Simulation summary

formula, system, theory, remark, molecular desorption activation energy from the local Arrhenius slope at 250 °C [eV], decadic logarithm of the molecular desorption rate constant in s⁻¹ at 150 °C, decadic logarithm of the molecular desorption rate constant in s⁻¹ at 250 °C, decadic logarithm of the molecular desorption rate constant in s⁻¹ at 350 °C
methylated a-SiO₂ (SiOCH model) with 2.8 Si-CH₃ and 1.4 OH per nm², "bis(cyclopentadienyl)ruthenium adsorbed on a full inhibitor layer of acetic acid (bound by AcOH + OH* → C2H3O2* + H2O; 0.7 per nm²), 1.45 nm² cell", transition-state theory on optB88-vdW//r2SCAN+rVV10, not checked against measurements; one patch of a glass that a learned potential made; the slab may have a lower form; with estimated vibrations, 0.62, 8.9, 10.4, 11.3